* HfO2 on In2O3 (both amorphous), In atom (bonded to 5 O at 2.08 to 2.15 Å; 3.3 Å from the defect's centre; 1.4 Å into the amorphous In2O3 from the interface) at an O vacancy with 2 La in place of 2 Hf beside it (charge +2; 1.5 Å into the amorphous HfO2 from the interface) in a stack: r²SCAN ΔSCF on HSE06 geometries (remark: atoms' shifts narrowly missed their lab check; one small model of the interface; includes a wider rearrangement of the stack) In 3d XPS peak shift toward higher binding energy from the average position inside the amorphous In2O3 before the defect is introduced 0.30 eV